DFT results

crystal & symmetry & system & functional & result \\
\hline
K$_{2}$Pd(SO$_{4}$)$_{2}$ & P$\bar{1}$ & at 300 K & DFT-r2SCAN & upper cut-off frequency enclosing 50% of the integrated spectral thermal conductivity κ(ω) for 100 nm grains 48 cm⁻¹ \\
AgTaO3 & R3c & at 300 K & DFT-r2SCAN & upper cut-off frequency enclosing 50% of the integrated spectral thermal conductivity κ(ω) for 100 nm grains 115 cm⁻¹; upper cut-off frequency enclosing 90% of the integrated spectral thermal conductivity κ(ω) for 100 nm grains 332 cm⁻¹ \\
BaB$_{12}$H$_{12}$ (barium dodecahydro-closo-dodecaborate) & P31c & at 300 K & DFT-r2SCAN & upper cut-off frequency enclosing 50% of the integrated spectral thermal conductivity κ(ω) for 100 nm grains 43 cm⁻¹; upper cut-off frequency enclosing 90% of the integrated spectral thermal conductivity κ(ω) for 100 nm grains 76 cm⁻¹ \\
MgMoTeO$_{6}$ (magnesium telluromolybdate) & P2$_{1}$2$_{1}$2 & at 300 K & r²SCAN+rVV10 & upper cut-off frequency enclosing 50% of the integrated spectral thermal conductivity κ(ω) for 100 nm grains 65 cm⁻¹; upper cut-off frequency enclosing 90% of the integrated spectral thermal conductivity κ(ω) for 100 nm grains 251 cm⁻¹ \\
LiHSeO$_{3}$ (lithium hydrogen selenite) & P2$_{1}$2$_{1}$2$_{1}$ & at 300 K & DFT-r2SCAN & upper cut-off frequency enclosing 50% of the integrated spectral thermal conductivity κ(ω) for 100 nm grains 54 cm⁻¹; upper cut-off frequency enclosing 90% of the integrated spectral thermal conductivity κ(ω) for 100 nm grains 257 cm⁻¹ \\
Sr$_{6}$Y$_{2}$Al$_{4}$O$_{15}$ & C2 & at 300 K & DFT-r2SCAN & upper cut-off frequency enclosing 50% of the integrated spectral thermal conductivity κ(ω) for 100 nm grains 89 cm⁻¹ \\
Rb2BiMoO4(PO4) & Ibca & at 300 K & DFT-r2SCAN & upper cut-off frequency enclosing 90% of the integrated spectral thermal conductivity κ(ω) for 100 nm grains 796 cm⁻¹ \\
Zn$_{4}$B$_{6}$O$_{13}$ & I$\bar{4}$3m & at 600 K & DFT-r2SCAN & upper cut-off frequency enclosing 50% of the integrated spectral thermal conductivity κ(ω) for 100 nm grains 98 cm⁻¹; upper cut-off frequency enclosing 90% of the integrated spectral thermal conductivity κ(ω) for 100 nm grains 635 cm⁻¹ \\